DFT results

With HSE06 hybrid DFT, we obtain for Pt2NiCo2 (Amm2) (remark: doubtful: it includes the strain energy of another functional's geometry) a ΔH_mix relative to Co2Pt3 (I4/mmm) and Co2Ni3 (I4/mmm) of -14.37 meV atom⁻¹.